r²SCAN+rVV10 gives a surface Hf atom (bonded to 6 O; 0.8 Å below the adsorbate-free surface's top heavy atom) beside intact adsorbed BF3 on clean monoclinic HfO2(001) slab (0.95 nm⁻² coverage) (remark: the surface is metastable, as it has a lower form; partly dissociated, with a bond stretched by over 18%; at best metastable, as a reacted form is lower; a bond of the surface opens) a min. Hf-O bond distance of 2.04 Å and a largest bonded Hf–O distance of 2.23 Å.